Simulation summary

Formula & Symmetry & System & Method & Remark & Result \\
\hline
β-Ga$_{2}$O$_{3}$ & C2/m & point defect Au$_{\mathrm{Ga}}$, 6-fold O-coordinated Ga site, mean distance 2.00 Å, total magnetic moment 1 μB for q = +1 and 0 μB for q = 0 & HISS & from an extrapolated curve; such barriers missed their lab check, and real ones can be far lower & classical thermal barrier for electron capture from the 1D configuration-coordinate model, starting charge state +1 0.47 eV \\
4H-SiC & - & (O$_{\mathrm{C}}$–Sc$_{\mathrm{Si}}$) defect complex, hk configuration, C(h) and Si(k) sites, total magnetic moment 1 μ_B for q = 0 and 0 μ_B for q = -1 & HISS & such barriers missed their lab check, and real ones can be far lower & classical thermal barrier for electron capture from the 1D configuration-coordinate model, starting charge state 0 0.00 eV; Marcus barrier for conduction-band electron capture by the 0 charge state 0.00 eV; Marcus barrier height for hole trapping at the defect with charge -1 1.95 eV \\